Computed values

formula & system & method & remark & reaction threshold energy from thermochemistry at 0 K [eV] \\
\hline
the gas-phase dissociative ionization e⁻ + MoCl3Br2 → MoCl2Br2⁺ + Cl + 2 e⁻ & - & CCSD(T)//ωB97X-D3(BJ) & not checked against measurements; some of this molecule's thresholds have a large triples correction & 10.43 \\
loss of neutral ZnCl on electron ionization of gaseous ZnCl(O$_{2}$CH) to leave a rearranged O$_{2}$CH⁺ cation and 2 free electrons & - & B2GP-PLYP-D3(BJ)//ωB97X-D3(BJ) & not checked against measurements & 11.88 \\
dissociative ionization of gaseous SiH$_{2}$FCl into SiH$_{2}$Cl + F⁺ + 2 e⁻ by electron impact & - & B2GP-PLYP-D3(BJ)//ωB97X-D3(BJ) & not checked against measurements & 23.91 \\
gas-phase EI fragmentation NbOBr$_{2}$ + e⁻ → [NbBr$_{2}$]⁺ + O + 2e⁻ & - & B2GP-PLYP-D3(BJ)//ωB97X-D3(BJ) & not checked against measurements & 15.37 \\
gas-phase dissociative ionization e⁻ + MgH(NHMe) → Mg(NHMe)⁺ + H + 2 e⁻ & - & CCSD(T)//ωB97X-D3(BJ) & not checked against measurements & 9.98 \\
gas-phase dissociative ionization e⁻ + MoCpMe(CO) → MoCp(CO) + CH3⁺ + 2 e⁻ & - & r2SCAN-D4//ωB97X-D3(BJ) & not checked against measurements; a ground state's spin is unsure & 12.53 \\
dissociative ionization of gaseous GeOBr$_{2}$ into GeBr$_{2}$ + O⁺ + 2 e⁻ by electron impact & - & CCSD(T)//ωB97X-D3(BJ) & not checked against measurements & 17.02 \\
gas-phase ion-pair formation e⁻ + AlMe2(PH3) → AlMe2⁻ + PH3⁺ + e⁻ & - & PBE0-D3(BJ)//ωB97X-D3(BJ) & not checked against measurements & 9.45 \\
gas-phase ion-pair formation e⁻ + W(O)Me2 → W(O)Me⁺ + CH3⁻ + e⁻ & - & r2SCAN-D4//ωB97X-D3(BJ) & not checked against measurements; a ground state's spin is unsure & 10.75 \\
gas-phase ion-pair formation e⁻ + SeMe2 → SeMe⁻ + CH3⁺ + e⁻ & - & r2SCAN-D4//ωB97X-D3(BJ) & not checked against measurements & 10.93 \\
dissociative electron attachment to gas-phase Rh(CO)(N$_{2}$) producing Rh(N$_{2}$)⁻ and CO & - & ωB97M-V//ωB97X-D3(BJ) & not checked against measurements; unsure, as CCSD(T) disagrees & 1.45 \\
gas-phase dissociative electron attachment e⁻ + Sb(OMe)2 → Sb(OMe)⁻ + OCH3 & - & B2GP-PLYP-D3(BJ)//ωB97X-D3(BJ) & not checked against measurements & 1.79 \\
ion-pair production in the gas phase (e + C$_{2}$F$_{6}$ → C$_{2}$F$_{5}$⁺ + F⁻ + e) & parent molecule: hexafluoroethane & r2SCAN-D4//ωB97X-D3(BJ) & not checked against measurements & 11.22 \\
gas-phase dissociative ionization e⁻ + SiMe3I → SiMe2I⁺ + CH3 + 2 e⁻ & - & B2GP-PLYP-D3(BJ)//ωB97X-D3(BJ) & not checked against measurements & 10.36 \\
the gas-phase dissociative electron attachment e⁻ + ScMe2(OH) → ScMe2 + OH⁻ & - & CCSD(T)//ωB97X-D3(BJ) & not checked against measurements & 3.96 \\
gas-phase dissociative electron attachment e⁻ + TiEtCl2 → TiEtCl⁻ (rearranged) + Cl & - & CCSD(T)//ωB97X-D3(BJ) & not checked against measurements; a ground state's spin is unsure & 4.30 \\
gas-phase dissociative electron attachment e⁻ + SnMe3(NMe2) → SnMe2(NMe2) + CH3⁻ & - & B2GP-PLYP-D3(BJ)//ωB97X-D3(BJ) & not checked against measurements & 2.79 \\
gas-phase ion-pair formation e⁻ + ZnMePh → ZnMe⁺ + Ph⁻ + e⁻ & - & r2SCAN-D4//ωB97X-D3(BJ) & not checked against measurements & 9.89 \\
gas-phase EI fragmentation CH$_{2}$FBr + e⁻ → [CH$_{2}$F]⁺ + Br + 2e⁻ & - & PBE0-D3(BJ)//ωB97X-D3(BJ) & - & 12.07 \\
gas-phase EI fragmentation GaH$_{2}$ + e⁻ → [GaH]⁺ + H + 2e⁻ & - & ωB97M-V//ωB97X-D3(BJ) & not checked against measurements & 10.07 \\
dissociative ionization of gaseous PtOCl into PtCl + O⁺ + 2 e⁻ by electron impact & - & r2SCAN-D4//ωB97X-D3(BJ) & not checked against measurements; a ground state's spin is unsure & 18.44 \\
gas-phase ion-pair formation e⁻ + SiMe3(OEt) → SiMe2(OEt)⁺ + CH3⁻ + e⁻ & - & ωB97M-V//ωB97X-D3(BJ) & not checked against measurements & 9.76 \\
gas-phase dissociative ionization e⁻ + TeMe(SH) → TeMe + SH⁺ + 2 e⁻ & - & ωB97M-V//ωB97X-D3(BJ) & not checked against measurements & 12.56 \\
the gas-phase dissociative ionization e⁻ + CFClBrI → CFBrI⁺ + Cl + 2 e⁻ & - & PBE0-D3(BJ)//ωB97X-D3(BJ) & - & 10.91 \\
the gas-phase dissociative ionization e⁻ + c-Si5H10 → H9Si5 (SMILES [SiH]1[SiH2][SiH2][SiH2][SiH2]1) + H⁺ + 2 e⁻ & parent molecule: cyclopentasilane & B2GP-PLYP-D3(BJ)//ωB97X-D3(BJ) & not checked against measurements & 17.12 \\
dissociative electron attachment to gas-phase CF$_{2}$BrCF$_{2}$Br yielding Br⁻ and CF$_{2}$BrCF$_{2}$ & parent molecule: 1,2-dibromotetrafluoroethane & B2GP-PLYP-D3(BJ)//ωB97X-D3(BJ) & not checked against measurements & -0.48 \\
the gas-phase dissociative ionization e⁻ + CH2FCHF2 → CHF2CHF⁺ + H + 2 e⁻ & parent molecule: 1,1,2-trifluoroethane & CCSD(T)//ωB97X-D3(BJ) & - & 13.57 \\
gas-phase dissociative electron attachment e⁻ + Al(MeCp)Me → Al(MeCp) + CH3⁻ & - & r2SCAN-D4//ωB97X-D3(BJ) & not checked against measurements & 1.28 \\
reaction TiCl$_{2}$(NH$_{2}$)$_{2}$(g) + e⁻ → TiCl$_{2}$(NH$_{2}$)(g) + NH$_{2}$⁻(g) & - & ωB97M-V//ωB97X-D3(BJ) & not checked against measurements & 2.60 \\
dissociative ionization of gaseous CoF(CO)$_{2}$ into Co(CO)$_{2}$ + F⁺ + 2 e⁻ by electron impact & - & PBE0-D3(BJ)//ωB97X-D3(BJ) & not checked against measurements; the double hybrid and the other functionals disagree & 22.02 \\
electron ionization of gaseous Al(SH)$_{2}$ with neutral loss of Al(SH) to leave SH⁺ and 2 free electrons & - & B2GP-PLYP-D3(BJ)//ωB97X-D3(BJ) & not checked against measurements & 12.58 \\
gas-phase dissociative electron attachment e⁻ + MgCp(NHMe) → Mg(NHMe) + Cp⁻ & - & B2GP-PLYP-D3(BJ)//ωB97X-D3(BJ) & not checked against measurements & 1.73 \\